Simulation summary

Formula & Case & Method & Remark & Result \\
\hline
a-InGaZnO$_4$ (cooling rate 270 K/ps) & Zn atom (bonded to 4 O; 3.99 Å from the defect) at an O vacancy (charge 0; the missing O was bonded to 1 In and 2 Ga; nearest metals Ga at 1.4 Å, Ga at 1.5 Å, In at 2.3 Å, In at 3.3 Å and In at 3.7 Å) & r2SCAN & such values missed their lab check; a learned potential made the glass; includes a lasting rearrangement of the glass & ⁶⁷Zn quadrupole coupling constant (C_Q) 33.3 MHz; η (EFG) 0.84 \\
amorphous In-Ga-Zn-O (In:Ga:Zn = 1:1:4) & Zn atom (bonded to 5 O; to 4 O without the defect; 2.70 Å from the defect) at interstitial H (charge -1; as a hydroxyl; nearest metals In at 2.5 Å, Zn at 2.7 Å, Zn at 2.7 Å, Zn at 2.7 Å and Zn at 2.7 Å) & HSE06 on r2SCAN geometries & such values missed their lab check; a learned potential made the glass; metals trap two of the electrons, and in HSE06 such forms are almost never as stable as charge +1; includes a lasting rearrangement of the glass & ⁶⁷Zn quadrupole coupling constant (C_Q) -14.2 MHz \\